half-Heusler TiPtGe (space group F-43m), +0.8% uniaxial strain along [001] by GGA-PBEsol -> lowest optical phonon at the zone centre (negative if imaginary) 197.9 cm⁻¹